Calculated properties

Crystal & Case & Theory & Remark & Result \\
\hline
amorphous SiOCN with 11% H (modelled as Si40O40N18C10H14) & reaction Si-C + HCl → Si-Cl + H-C of one molecule with one Si-C bond, at one 2.03 Å bond picked for a low transition state, with the attacked Si bonded to 1 O, 1 N and 2 C, and the leaving C to 4 Si at angles of 99°, 115° and 116° to the bond & transition-state theory on r²SCAN+rVV10 & not checked against measurements; the glass is a bond-switching model; may be several orders of magnitude too high; the highest of 2 saddles; no tunnelling or back reaction & lg k at 25 °C (rate constant k in s⁻¹, reactant molecule already beside the bond) -10.8; log10 of the rate in s⁻¹, normalized per bond, at the equilibrium gas loading for 1 bar and 25 °C -10.8 \\
H diffusion in Ru toward the stepped (10-15) surface & adsorbed H at 9.9 nm⁻² (10/cell), least-bound atom only, rest left on the surface, outward from its best site 2.15–4.3 Å into the slab to its best site in the top 2.15 Å, tunnelling omitted & RPBE + harmonic transition-state theory on rescaled rev-vdW-DF2 geometries and vibrations & not checked against measurements & rate constant at 200 °C expressed as log₁₀(k/s⁻¹) 5.2; rate constant at 300 °C expressed as log₁₀(k/s⁻¹) 6.5; rate constant at 400 °C expressed as log₁₀(k/s⁻¹) 7.5 \\
outward hopping of P atoms at the Ti5Si3(0001) surface with Si/Ti termination & 2.1 P atoms/nm², from the lowest-energy site at a depth of 2.15–4.3 Å to the lowest-energy site within 2.15 Å below the surface & BEEF-vdW + harmonic transition-state theory on rescaled rev-vdW-DF2 geometries and vibrations & not checked against measurements & rate constant at 200 °C expressed as log₁₀(k/s⁻¹) -23.4; rate constant at 300 °C expressed as log₁₀(k/s⁻¹) -17.1; rate constant at 400 °C expressed as log₁₀(k/s⁻¹) -12.6 \\
Ga2O3 with an amorphous structure & reaction Ga-O + NH3 → Ga-NH2 + H-O of one molecule with one Ga-O bond, attack on Ga bonded to 4 O, cleaving one typical 1.84 Å bond to O that links 3 Ga, at 114° and 114° to that bond & transition-state theory on r²SCAN+rVV10 & not checked against measurements; a learned potential made the glass; other bonds change too; the search is unsure in glasses with a metal; includes the molecule's move from another atom, where it may react more easily; the attacked bond doesn't fully break; no tunnelling or back reaction & lg k at 400 °C (rate constant k in s⁻¹, reactant molecule already beside the bond) -2.3; lg k at 900 °C (rate constant k in s⁻¹, reactant molecule already beside the bond) 4.4 \\
outward diffusion of B at the stepped Ir(211) surface & 1.4 B atoms/nm², from its most stable site 2.15 to 4.3 Å deep to that up to 2.15 Å deep & BEEF-vdW + harmonic transition-state theory on rescaled rev-vdW-DF2 geometries and vibrations & not checked against measurements & rate constant at 200 °C expressed as log₁₀(k/s⁻¹) -5.1; rate constant at 300 °C expressed as log₁₀(k/s⁻¹) -1.9; rate constant at 400 °C expressed as log₁₀(k/s⁻¹) 0.4 \\
Zr2Al2O7 with an amorphous structure & reaction Zr-O + NH3 → Zr-NH2 + H-O of one molecule with one Zr-O bond, one representative scissile bond (2.17 Å), attacked Zr centre bound to 7 O, leaving-group O bound to 1 Al and 2 Zr at 97° and 107° to the scissile bond & transition-state theory on r²SCAN+rVV10 & not checked against measurements; a learned potential made the glass; other bonds change too; may be several orders of magnitude too high; the search is unsure in glasses with a metal; includes the molecule's move from another atom, where it may react more easily; rough, as the saddle's unstable mode wasn't resolved; the attacked bond doesn't fully break; no tunnelling or back reaction & lg k at 25 °C (rate constant k in s⁻¹, reactant molecule already beside the bond) -21.4 \\
outward diffusion of O at the TiN(100) surface & 1.4 O atoms/nm², from the lowest-energy site at a depth of 2.15–4.3 Å to the lowest-energy site within 2.15 Å below the surface & RPBE + harmonic transition-state theory on rescaled rev-vdW-DF2 geometries and vibrations & not checked against measurements & rate constant at 200 °C expressed as log₁₀(k/s⁻¹) -6.7; rate constant at 300 °C expressed as log₁₀(k/s⁻¹) -3.2; rate constant at 400 °C expressed as log₁₀(k/s⁻¹) -0.8 \\
amorphous SiO2 with one OH group to six Si (modelled as Si36O75H6) & reaction Si-OH + HBr → Si-Br + H2O of one molecule with one Si-OH bond, at one 1.61 Å bond picked as typical, with the attacked Si bonded to 4 O, and the leaving O to 1 H and 1 Si at an angle of 121° to the bond & transition-state theory on r²SCAN+rVV10 & not checked against measurements; the glass is a bond-switching model; may be several orders of magnitude too high; the highest of 2 saddles; a higher saddle may lie on the way; no tunnelling or back reaction & lg k at 25 °C (rate constant k in s⁻¹, reactant molecule already beside the bond) -13.5 \\
inward diffusion of B at the Mo/Si-terminated tetragonal MoSi2(110) surface & from the most stable adsorbed state of B to its most stable absorbed state at depth ≤ 2.15 Å, at 1.9 atoms/nm² & rev-vdW-DF2 + harmonic transition-state theory & not checked against measurements; the highest saddle may be that of a move along the surface; the saddle leads to a state with a displaced host atom & rate constant at 200 °C expressed as log₁₀(k/s⁻¹) 10.9; rate constant at 300 °C expressed as log₁₀(k/s⁻¹) 11.3; rate constant at 400 °C expressed as log₁₀(k/s⁻¹) 11.5 \\
Si2N2O with an amorphous structure & reaction Si-N + HCl → Si-Cl + H-N of one molecule with one Si-N bond, for one 1.87 Å Si–N linkage singled out for a low-lying reaction product, its attacked Si joined to 1 O and 3 N and its outgoing N bridging 3 Si at 89° and 153° to the linkage & transition-state theory on r²SCAN+rVV10 & not checked against measurements; a learned potential made the glass; may be several orders of magnitude too high; no tunnelling or back reaction & lg k at 25 °C (rate constant k in s⁻¹, reactant molecule already beside the bond) -10.0; log10 of the rate in s⁻¹, normalized per bond, at the equilibrium gas loading for 1 bar and 25 °C -20.7 \\
outward diffusion of B at the Rh(100) surface & 1.7 B atoms/nm², from its most stable site 2.15 to 4.3 Å deep to that up to 2.15 Å deep & rev-vdW-DF2 + harmonic transition-state theory & not checked against measurements & rate constant at 200 °C expressed as log₁₀(k/s⁻¹) -7.1; rate constant at 300 °C expressed as log₁₀(k/s⁻¹) -3.5; rate constant at 400 °C expressed as log₁₀(k/s⁻¹) -1.0 \\
outward H diffusion at the mixed Si/Ti-terminated (131) surface of C54-TiSi2 & axes a < b < c, the most weakly bound atom of an adsorbed layer of 9.5 H atoms/nm² (7 per cell), with the others left on the surface, from its most stable site up to 2.15 Å deep to that on the surface, no tunneling & r²SCAN+rVV10 + harmonic transition-state theory on rescaled rev-vdW-DF2 geometries and vibrations & not checked against measurements & rate constant at 200 °C expressed as log₁₀(k/s⁻¹) 11.0; rate constant at 300 °C expressed as log₁₀(k/s⁻¹) 11.4; rate constant at 400 °C expressed as log₁₀(k/s⁻¹) 11.6 \\
outward diffusion of H at the Pt(111) surface & the most weakly bound atom of an adsorbed layer of 10.6 H atoms/nm² (5 per cell), with the others left on the surface, from its most stable site 2.15 to 4.3 Å deep to that up to 2.15 Å deep, no tunneling & RPBE + harmonic transition-state theory on rescaled rev-vdW-DF2 geometries and vibrations & not checked against measurements & rate constant at 200 °C expressed as log₁₀(k/s⁻¹) 12.3; rate constant at 300 °C expressed as log₁₀(k/s⁻¹) 12.5; rate constant at 400 °C expressed as log₁₀(k/s⁻¹) 12.6 \\
Al3O3N with an amorphous structure & reaction Al-N + NH3 → Al-NH2 + H-N of one molecule with one Al-N bond, reaction at Al having 1 Al–O and 3 Al–N bonds, cleaving a representative 1.91 Å bond to N that is 4-fold coordinated by Al at 87°, 113° and 114° to the cleaved bond & transition-state theory on r²SCAN+rVV10 & not checked against measurements; a learned potential made the glass; other bonds change too; may be several orders of magnitude too high; the search is unsure in glasses with a metal; includes the molecule's move from another atom, where it may react more easily; the attacked bond doesn't fully break; no tunnelling or back reaction & lg k at 25 °C (rate constant k in s⁻¹, reactant molecule already beside the bond) -10.4 \\
densified non-crystalline SiO2 & reaction Si-O + H2 → Si-H + H-O of one molecule with one Si-O bond, for one representative 1.63 Å Si–O bond, attacked Si coordinated by 4 O, leaving O by 2 Si, Si–O–Si angle 131° & transition-state theory on r²SCAN+rVV10 & not checked against measurements; the glass is a bond-switching model; may be several orders of magnitude too high; a higher saddle may lie on the way; no tunnelling or back reaction & lg k at 25 °C (rate constant k in s⁻¹, reactant molecule already beside the bond) -33.4; log10 of the rate in s⁻¹, normalized per bond, at the equilibrium gas loading for 1 bar and 25 °C -39.6 \\
Cl out-diffusion at the Al-terminated θ-CuAl2(001) surface & 1.4 Cl atoms/nm², from the lowest-energy site at a depth of 2.15–5 Å to the lowest-energy site within 2.15 Å below the surface & RPBE + harmonic transition-state theory on rescaled rev-vdW-DF2 geometries and vibrations & not checked against measurements; metastable, as a structure with a displaced host atom lies lower & rate constant at 200 °C expressed as log₁₀(k/s⁻¹) 6.1; rate constant at 300 °C expressed as log₁₀(k/s⁻¹) 7.2; rate constant at 400 °C expressed as log₁₀(k/s⁻¹) 8.0 \\